At the r2SCAN + spin-orbit coupling level, C24H22Cl6N6O4Zn [C2] shows a spin splitting of the valence band of 8 meV and a CB spin splitting of 0.00 meV.

At the r2SCAN + spin-orbit coupling level, RbPbCl3 (rubidium lead trichloride) [R-3] shows a spin splitting of the valence band of 0.00 meV, a coefficient α of the SOC-induced valence-band spin splitting of 0.00 eV Å, a CB spin splitting of 0.00 meV and a spin-splitting coefficient αCB of 0.00 eV Å.

At the r2SCAN + spin-orbit coupling level, C12H20Cl2N2O2Pd [P2_1] shows a spin splitting of the valence band of 10 meV, a coefficient α of the SOC-induced valence-band spin splitting of 0.10 eV Å and a CB spin splitting of 3 meV.

At the r2SCAN + spin-orbit coupling level, C2 Fr1 La1 O6 [C2/c] shows a spin splitting of the valence band of 0.00 meV, a coefficient α of the SOC-induced valence-band spin splitting of 0.00 eV Å, a CB spin splitting of 0.00 meV and a spin-splitting coefficient αCB of 0.00 eV Å.

At the r2SCAN + spin-orbit coupling level, Mg4 O9 Sb2 [P-3c1] shows a spin splitting of the valence band of 0.00 meV, a coefficient α of the SOC-induced valence-band spin splitting of 0.00 eV Å, a CB spin splitting of 0.00 meV and a spin-splitting coefficient αCB of 0.00 eV Å.

At the r2SCAN + spin-orbit coupling level, K3Na2TiF9 [P-3m1] shows a spin splitting of the valence band of 0.00 meV, a coefficient α of the SOC-induced valence-band spin splitting of 0.00 eV Å, a CB spin splitting of 0.00 meV and a spin-splitting coefficient αCB of 0.00 eV Å.

According to r2SCAN + spin-orbit coupling, F6 Li1 Mg1 Tl1 [P4_2nm] has a spin splitting of the valence band of 0.00 meV and a CB spin splitting of 0.00 meV.

According to r2SCAN + spin-orbit coupling, Co2Sn3Se3 [R-3] has a spin splitting of the valence band of 0.00 meV, a coefficient α of the SOC-induced valence-band spin splitting of 0.00 eV Å, a CB spin splitting of 0.00 meV and a spin-splitting coefficient αCB of 0.00 eV Å.

At the r2SCAN + spin-orbit coupling level, KCuO2 (potassium cuprate(III)) [Cmcm] shows a spin splitting of the valence band of 0.00 meV, a coefficient α of the SOC-induced valence-band spin splitting of 0.00 eV Å, a CB spin splitting of 0.00 meV and a spin-splitting coefficient αCB of 0.00 eV Å.

According to r2SCAN + spin-orbit coupling, LiAsF6·H2O [Imma] has a spin splitting of the valence band of 0.00 meV, a coefficient α of the SOC-induced valence-band spin splitting of 0.00 eV Å, a CB spin splitting of 0.00 meV and a spin-splitting coefficient αCB of 0.00 eV Å.

At the r2SCAN + spin-orbit coupling level, K5LiBr6 [C2/m] shows a spin splitting of the valence band of 0.00 meV, a coefficient α of the SOC-induced valence-band spin splitting of 0.00 eV Å, a CB spin splitting of 0.00 meV and a spin-splitting coefficient αCB of 0.00 eV Å.

At the r2SCAN + spin-orbit coupling level, Ac1 Cs1 O3 Pd1 [C2/m] shows a spin splitting of the valence band of 0.00 meV, a coefficient α of the SOC-induced valence-band spin splitting of 0.00 eV Å, a CB spin splitting of 0.00 meV and a spin-splitting coefficient αCB of 0.00 eV Å.

According to r2SCAN + spin-orbit coupling, Ag3 F7 Ru1 [Cm] has a spin splitting of the valence band of 18 meV, a coefficient α of the SOC-induced valence-band spin splitting of 0.11 eV Å, a CB spin splitting of 22 meV and a spin-splitting coefficient αCB of 0.16 eV Å.

At the r2SCAN + spin-orbit coupling level, α-K2Hg3Sn2S8 shows a spin splitting of the valence band of 0.00 meV, a coefficient α of the SOC-induced valence-band spin splitting of 0.14 eV Å and a CB spin splitting of 0.00 meV.

According to r2SCAN + spin-orbit coupling, C5H11N3S [P21/c] has a spin splitting of the valence band of 0.00 meV, a coefficient α of the SOC-induced valence-band spin splitting of 0.00 eV Å, a CB spin splitting of 0.00 meV and a spin-splitting coefficient αCB of 0.00 eV Å.

At the r2SCAN + spin-orbit coupling level, O4 P1 Pb1 Tl1 [P2_1/m] shows a spin splitting of the valence band of 0.00 meV, a coefficient α of the SOC-induced valence-band spin splitting of 0.00 eV Å, a CB spin splitting of 0.00 meV and a spin-splitting coefficient αCB of 0.00 eV Å.